Computed values

Formula  System  Functional  Remark  Instantaneous slab kinetic energy (t = 1.3 fs) [eV]  Instantaneous slab kinetic energy (t = 24 fs) [eV]  Instantaneous slab kinetic energy (t = 44.4 fs) [eV]  Instantaneous slab kinetic energy (t = 64.8 fs) [eV]  Instantaneous slab kinetic energy (t = 85.7 fs) [eV]  Instantaneous slab kinetic energy (t = 108.4 fs) [eV]
clean (111)-oriented platinum surface  one impact of a neutral 6.8 eV Xe atom, 45° off-normal incidence, aimed along a line 1.31 Å from one top-layer Pt atom and 1.61 Å from another, substrate temperature 0 K, depths relative to the highest substrate atom, negative above it  r2SCAN molecular dynamics  one trajectory, not a mean  0.00  0.00  0.00  0.00  0.02  0.21